Calculated properties

C2H9N4O4P (Cc), at 1 GPa
functional: HSE06+BSE
binding energy of the lowest zero-momentum exciton: 2.639 eV
excitation energy of the lowest-lying bright excitonic state: 4.982 eV
refractive index at 589 nm including excitonic effects: 1.746

Cu2SrSe2 (P-3m1)
functional: r2SCAN
formation energy: -0.98 eV atom⁻¹